First-principles data

Compound	Method	Remark	Activation barrier relative to the adsorbed reactant [eV]
CH3NCH(ads) → CH3NC(ads) + H(ads) on the Mo(111) surface	rev-vdW-DF2	this method missed its lab check	0.32
CH3NC(CH2)NCH3(ads) → CH3NC(CH2)NCH2(ads) + H(ads) on the Ru(10-11) surface	rev-vdW-DF2	this method missed its lab check	0.60